First-principles data

compound  symmetry  system  theory  remark  result  observed
Nb11B2N5  Pmn2_1, #31  -  PBEsol  -  calculated band gap 0.00 eV  -
Cu2TaO4  Cc, #9  -  r2SCAN  -  formation energy -1.80 eV per atom  -
HfMnSn2  P-3m1, #164  -  r2SCAN  -  formation energy -0.07 eV per atom  -
ZnPdGa2Te5  P21  -  r2SCAN+rVV10  -  density 5.93 g/cm³; energy above competing phases 99 meV/atom; cohesive energy 3.09 eV/atom  -
Cu3Os4O12  C2/m, #12  -  r2SCAN+U  the magnetic order is undecided  largest atomic moment 1.11 μB; magnetisation 0.00 T  -
HfW4C5  P6_3/mmc, #194  (10-10) facet  r2SCAN  -  surface energy 3.20 J/m²  -
Bi3WO7  C2, #5  -  r2SCAN+U  -  volume 14.8 Å³ per atom  -
LiAl2SbO6  Pmn2_1, #31  spin-paired calculation  r2SCAN+rVV10  -  formation energy -2.59 eV per atom  -
body-centered tetragonal Ga  -  spin-paired calculation  r2SCAN  -  density 6.49 g/cm³; cohesive energy 2.70 eV/atom; states at Fermi level 0.335 per eV per atom  Ga (Cmce): cohesive energy = 2.81 eV per atom (0 K); Ga (orthorhombic, Cmce): density = 5.904 g/cm³ (302.8 K, solid)
MnNi2  I4/mmm  compare: mixture  RPBE  -  volume in RPBE 11.77 Å³ per atom; formation energy in RPBE -0.111 eV per atom; largest moment on an atom in RPBE 3.14 μB  -
Na4TiO4  P-1, #2  -  r2SCANh  -  formation energy -2.32 eV per atom  -
TiGe2N4  R-3, #148  -  r2SCAN+rVV10  -  magnetic moment 0.00 μB per atom  -
CsIBr2  Pnma, #62  (110) facet  r2SCAN+rVV10  -  surface energy 0.20 J/m²  -
Al3O4(OH)  Cc, #9  -  r2SCAN  -  volume 7.8 Å³ per atom  -
Zn3Fe2SiS8  P-4, #81  -  r2SCAN  -  calculated band gap 0.99 eV  -
Bi2FeO5  P1, #1  -  r2SCAN+U+rVV10  -  density 8.78 g/cm³  -
Rh2WO6  Pnma, #62  -  r2SCANh  -  magnetic moment 0.00 μB per atom  -
PbMgCd4O2(OH)6F4  Pm, #6  -  r2SCAN+rVV10  -  volume 10.8 Å³ per atom  -
YbZnCl5  P-1, #2  -  r2SCAN  -  calculated band gap 0.63 eV  -
SrW5Si3  Imma  -  r2SCAN  -  volume 17.9 Å³ per atom  -
NiCuAuSe  Cmcm  -  r2SCAN+rVV10  -  largest atomic moment 0.70 μB; magnetisation 0.14 T; size of the spin polarisation at Fermi level 3 %  -
NiPtGeO5  P2_1/c, #14  -  r2SCAN+U  -  magnetic moment 0.00 μB per atom  -
InTaF8  P-1, #2  -  r2SCAN+rVV10  -  calculated band gap 4.83 eV  -
BiAl3Te6  P-1, #2  -  r2SCAN+rVV10  -  formation energy -0.35 eV per atom  -